Computed values

We ran GGA-PBEsol on triclinic Na2ZrSe3 (sodium zirconium selenide) [P-1] and found that its energy of formation is -1.24 eV/atom.

When In6AlGaP2Sb6 [Imm2] is calculated with WC (remark: doubtful: it includes the strain energy of another functional's geometry), the energy of formation is -0.10 eV/atom.

We ran PET-OMAD-S (machine-learned potential) on a two-dimensional (2D) nanosheet of rhombohedral GeBi2Te4 [R3m] (1 layer) (remark: doubtful: it includes the strain energy of another functional's geometry) and found that its energy of formation is -0.15 eV/atom.

When orthorhombic TaNb3O8 (tantalum niobium oxide) [Cmmm] is calculated with LDA (remark: doubtful: it includes the strain energy of another functional's geometry), the energy of formation is -2.97 eV/atom.

We ran GGA-PBEsol on rhombohedral InAlS3 (indium aluminum sulfide) [R3c] and found that its energy of formation is -0.83 eV/atom.

When Sn3Ge5 [P-43m] is calculated with PET-MAD-S 1.6 (machine-learned potential), the energy of formation is 0.04 eV/atom.

When monoclinic ScNi6C2S2 [Pm] is calculated with r²SCAN (remark: doubtful: it includes the strain energy of another functional's geometry), the energy of formation is -0.26 eV/atom.

When rhombohedral BiSbI6 [R3] is calculated with PBE+D3 (remark: doubtful: it includes the strain energy of another functional's geometry), the energy of formation is -0.71 eV/atom.

When monoclinic Ti4Ge2Ni5Si [C2] is calculated with MACE-MPA-0 (machine-learned potential), the energy of formation is -0.41 eV/atom.

We ran GGA-PBEsol on trigonal GeSi3C3Sn [P3m1] and found that its energy of formation is 0.38 eV/atom.

We ran MS2 on monoclinic Sc2YAlSi4O14 [C2] and found that its energy of formation is -3.25 eV/atom.

When K2NiF4-type Sr2VO4 is calculated with GGA-PBE, the energy of formation is -2.77 eV/atom.